{"formula": "isolated slab with 6 metal-atom layers built from bulk P21/c ZrO2 in the (001) orientation", "case": "1×2 cell, bare", "xc": "r2SCAN+rVV10", "remark": "not checked against measurements", "surface energy γ (mean of both faces) [J m-2]": 1.76, "ΔE_tot w.r.t. the bulk P21/c phase [meV per cation]": 490.4, "absolute vacuum-level difference between the two surfaces [eV]": 0.00}
{"formula": "isolated slab with 8 metal-atom layers built from bulk P21/c HfO2 in the (011) orientation", "case": "at -1.5% biaxial strain, bare", "xc": "LDA on r2SCAN+rVV10 geometries", "remark": "not checked against measurements", "surface energy γ (mean of both faces, relative to the equally strained crystal) [J m-2]": 1.92, "energy above the unstrained bulk P21/c phase [meV per cation]": 542.0, "ΔE_bulk of the parent crystal at the same strain vs. the strain-free m-phase (P21/c) [meV per cation]": 1.2, "absolute vacuum-level difference between the two surfaces [eV]": 0.00}